Calculated properties

amorphous SiO2 with 1.4 free OH per nm², etch step (*O)2SiF2 + HF(g) + HF(g) → (*O)SiF3 + *OH + HF(g) (HF breaking the Si-O back bond, with a second HF as the proton's relay; once the site has reacted with 1 HF), at the Si that starts bonded to F at 1.58, F at 1.58, O at 1.59 and O at 1.61 Å, whose 1.59 Å bond breaks, 1.45 nm² cell | transition-state theory on RPBE//r²SCAN+rVV10 (remark: r2SCAN+rVV10 missed its lab check on barriers; one patch of a glass that a learned potential made; one site of one small amorphous model; other bonds change too; the surface is metastable, as it has a lower form) | log10 of the rate constant of crossing the barrier in s⁻¹ (from the adsorbed state, 25 °C) -11.8 | log10 of the rate constant of crossing the barrier in s⁻¹ (from the adsorbed state, 250 °C) -2.1